First-principles data

| compound | space group | case | functional | remark | result |
|---|---|---|---|---|---|
| a-SiO₂ after densification | - | one CO2 molecule, most stable site in a single supercell, center 3.02 Å from the nearest unperturbed host atom, shortest guest–host distance d(O–O) = 2.68 Å, static | r2SCAN+rVV10 | the glass is a bond-switching model | 7th highest harmonic vibrational wavenumber of the guest in the rigid glass 160 cm-1; 8th highest harmonic vibrational wavenumber of the guest in the rigid glass 110 cm-1; 9th highest harmonic vibrational wavenumber of the guest in the rigid glass 100 cm-1 |
| amorphous InGaZnO4 with 6.9 OH per nm² | - | S atom (in SH; bonded to H, and to Zn of the surface; accepting 2 H bonds from O, donating an H bond to O) of reacted H2S (split into SH (on Zn) and H (on O)), coverage 0.86 per nm² | r2SCAN ΔSCF on r2SCAN+rVV10 geometries | its lab check passed, but had no case like this; one small patch, and a learned potential made the glass; the surface is metastable, as it has a lower form; other products may be lower | S 2p3/2 core ionization energy (relative to the vacuum level of the surface with no adsorbate, calibrated using one experimental peak) 166.56 eV |
| bare Ru(0001) | - | reaction Hf(MeCp)2Me(OMe) → C14H19HfO* + H* (by C-H scission; Hf(MeCp)2Me(OMe) = methoxo(methyl)bis(methylcyclopentadienyl)hafnium) at a full inhibitor layer of acetic acid (bound by AcOH → C2H3O2* + ½ H2; 7.6 per nm²), 1.57 nm² cell, gas at 10 Pa | transition-state theory on rev-vdW-DF2//r2SCAN+rVV10 | not checked against measurements; from a constrained structure, not a true saddle; the final products' energy is unknown; the inhibitors move aside, over an unknown barrier; with estimated vibrations | lg(r_net / s⁻¹) per site, competing pathways excluded, T = 150 °C -50.8; lg(r_net / s⁻¹) per site, competing pathways excluded, T = 250 °C -42.0; lg(r_net / s⁻¹) per site, competing pathways excluded, T = 350 °C -35.9 |
| 180-degree domain wall lying in (010) in ferroelectric Pca21 HfO₂ | - | with the tetragonal pattern reversed and the polar layers in register, which is locally Pbca, strained across the polar axis by 0% along a and -1.5% along b | HSE06 on r2SCAN+rVV10 geometries | not checked against measurements | domain wall energy -34.5 mJ/m²; activation energy for concerted one-step motion of the full wall with oxygen crossing the cation plane 250.3 mJ/m² |
| bare Mo(110) | - | C atom (bonded to H and 2 C, and to 2 Mo of the surface) of intact adsorbed aniline, coverage 0.89 per nm² | r2SCAN ΔSCF on r2SCAN+rVV10 geometries | its lab check passed, but had no case like this | binding energy of the C 1s photoemission line (zero at the Fermi level, calibrated using one measured line) 284.60 eV |
| diamond cubic Si | Fd-3m | Ag on Si's site next to interstitial H, charge +1, spin 1/2, about C1 symmetry, nucleus: Si with 4 Si at 2.36 to 2.37 Å, 3.76 Å from the atom with the most spin | hybrid DFT (HSE06) | the isotropic part lacks core polarization | ²⁹Si isotropic hyperfine coupling constant -18.7 MHz; A_dip(²⁹Si) (A∥ = A_iso + 2A_dip) -4.63 MHz |